Simulation summary

## Ti2Mo5 (space group R-3m)
r2SCAN results
interband ε2 (3 eV): 20
interband ε2 (5 eV): 16

## Mg4RhPd (space group P4/mmm)
r2SCAN results
interband ε2 (0.5 eV): 66
interband ε2 (0.75 eV): 25
interband ε2 (1 eV): 24
interband ε2 (1.25 eV): 21
interband ε2 (1.5 eV): 18
interband ε2 (2 eV): 7.5

## BaRh2GaAs (space group I4mm)
r2SCAN results
interband ε2 (0.5 eV): 18
interband ε2 (0.75 eV): 21
interband ε2 (1 eV): 21
interband ε2 (1.25 eV): 18
interband ε2 (1.5 eV): 25
interband ε2 (2 eV): 15

## Y2Pt6B (space group R-3m)
r2SCAN results
interband ε2 (3 eV): 14
interband ε2 (5 eV): 9.8

## CaCu6As4 (space group I4/mmm)
r2SCAN results
interband ε2 (3 eV): 11
interband ε2 (5 eV): 7.4

## Nb6CP2 (space group C2/m)
r2SCAN results
interband ε2 (0.5 eV): 70
interband ε2 (0.75 eV): 50
interband ε2 (1 eV): 37
interband ε2 (1.25 eV): 35
interband ε2 (1.5 eV): 33
interband ε2 (2 eV): 25

## Cs2InBi2 (space group C2/m)
r²SCAN+rVV10 results
interband ε2 (0.5 eV): 6.5
interband ε2 (0.75 eV): 5.0
interband ε2 (1 eV): 5.1
interband ε2 (1.25 eV): 7.2
interband ε2 (1.5 eV): 8.1
interband ε2 (2 eV): 9.1

## CaPtSn2 (space group Cmcm)
r2SCAN results
interband ε2 (0.5 eV): 36
interband ε2 (0.75 eV): 28
interband ε2 (1 eV): 21
interband ε2 (1.25 eV): 16
interband ε2 (1.5 eV): 17
interband ε2 (2 eV): 19

## Mg2TiFeRh4 (space group P4/mmm)
r2SCAN results
interband ε2 (3 eV): 21
interband ε2 (5 eV): 8.0

## La2CuSi (space group Amm2)
r2SCAN results
interband ε2 (3 eV): 10
interband ε2 (5 eV): 6.7

## CaPt2 (space group P63/mmc)
r2SCAN results
interband ε2 (0.5 eV): 44
interband ε2 (0.75 eV): 51
interband ε2 (1 eV): 43
interband ε2 (1.25 eV): 41
interband ε2 (1.5 eV): 29
interband ε2 (2 eV): 19

## CaCoGa5 (space group P4/mmm)
r2SCAN results
interband ε2 (0.5 eV): 43
interband ε2 (0.75 eV): 32
interband ε2 (1 eV): 34
interband ε2 (1.25 eV): 36
interband ε2 (1.5 eV): 35
interband ε2 (2 eV): 30

## YbFe4Al8 (space group I4/mmm)
r2SCAN results
interband ε2 (0.5 eV): 73
interband ε2 (0.75 eV): 38
interband ε2 (1 eV): 32
interband ε2 (1.25 eV): 29
interband ε2 (1.5 eV): 23
interband ε2 (2 eV): 15

## MgCu4Ge (space group F-43m)
r2SCAN results
interband ε2 (0.5 eV): 0.25
interband ε2 (0.75 eV): 15
interband ε2 (1 eV): 84
interband ε2 (1.25 eV): 124
interband ε2 (1.5 eV): 53
interband ε2 (2 eV): 20

## ordered Ba0.5Sr0.5Mg (space group P4/mmm)
r2SCAN results
interband ε2 (0.5 eV): 81
interband ε2 (0.75 eV): 36
interband ε2 (1 eV): 14
interband ε2 (1.25 eV): 9.8
interband ε2 (1.5 eV): 9.3
interband ε2 (2 eV): 12

## Sr2Zn3Al4Ge (space group P-4m2)
r2SCAN results
interband ε2 (0.5 eV): 85
interband ε2 (0.75 eV): 50
interband ε2 (1 eV): 22
interband ε2 (1.25 eV): 15
interband ε2 (1.5 eV): 15
interband ε2 (2 eV): 25

## CaAl (space group Cmcm)
r2SCAN results
interband ε2 (3 eV): 8.5
interband ε2 (5 eV): 5.0

## Sr3Pd7Pt2 (space group R-3m)
r2SCAN results
interband ε2 (3 eV): 10
interband ε2 (5 eV): 5.1

## Sr8Ag3Au2 (space group Cmmm)
r2SCAN results
interband ε2 (0.5 eV): 58
interband ε2 (0.75 eV): 38
interband ε2 (1 eV): 24
interband ε2 (1.25 eV): 20
interband ε2 (1.5 eV): 16
interband ε2 (2 eV): 5.9

## Sr5Au2In (space group I4/mcm)
r2SCAN results
interband ε2 (0.5 eV): 61
interband ε2 (0.75 eV): 36
interband ε2 (1 eV): 29
interband ε2 (1.25 eV): 21
interband ε2 (1.5 eV): 16
interband ε2 (2 eV): 12

## BaLaPd4In2 (space group P-6m2)
r2SCAN results
interband ε2 (3 eV): 8.6
interband ε2 (5 eV): 5.7

## Sc4Se3S (space group Cmmm)
r2SCAN results
interband ε2 (3 eV): 1.8
interband ε2 (5 eV): 8.3

## V2W2Mo3 (space group C2/m)
r2SCAN results
interband ε2 (0.5 eV): 58
interband ε2 (0.75 eV): 43
interband ε2 (1 eV): 41
interband ε2 (1.25 eV): 37
interband ε2 (1.5 eV): 33
interband ε2 (2 eV): 27

## TaNb6Pd (space group I4/mmm)
r2SCAN results
interband ε2 (0.5 eV): 138
interband ε2 (0.75 eV): 113
interband ε2 (1 eV): 77
interband ε2 (1.25 eV): 57
interband ε2 (1.5 eV): 42
interband ε2 (2 eV): 28

## Sr2AuAl3 (space group Fmmm)
r2SCAN results
interband ε2 (0.5 eV): 78
interband ε2 (0.75 eV): 47
interband ε2 (1 eV): 33
interband ε2 (1.25 eV): 27
interband ε2 (1.5 eV): 15
interband ε2 (2 eV): 5.2

## Ta2Al3 (space group Fdd2)
r2SCAN results
interband ε2 (0.5 eV): 61
interband ε2 (0.75 eV): 40
interband ε2 (1 eV): 29
interband ε2 (1.25 eV): 23
interband ε2 (1.5 eV): 20
interband ε2 (2 eV): 18

## CaRh2IrC (space group P4/mmm)
r2SCAN results
interband ε2 (0.5 eV): 19
interband ε2 (0.75 eV): 25
interband ε2 (1 eV): 21
interband ε2 (1.25 eV): 24
interband ε2 (1.5 eV): 24
interband ε2 (2 eV): 24

## Y2ScAl2 (space group P4/mbm)
r2SCAN results
interband ε2 (3 eV): 7.3
interband ε2 (5 eV): 8.9

## bcc K
r2SCAN results
interband ε2 (3 eV): 0.04
interband ε2 (5 eV): 0.07

## Ba4Mg6F19 (space group I23)
r2SCAN results
interband ε2 (3 eV): 0.14
interband ε2 (5 eV): 0.05

## CaYPd2 (space group P4/mmm)
r2SCAN results
interband ε2 (0.5 eV): 33
interband ε2 (0.75 eV): 17
interband ε2 (1 eV): 23
interband ε2 (1.25 eV): 25
interband ε2 (1.5 eV): 20
interband ε2 (2 eV): 7.6

## Ca4MgAg5 (space group P4/mmm)
r2SCAN results
interband ε2 (3 eV): 3.5
interband ε2 (5 eV): 2.7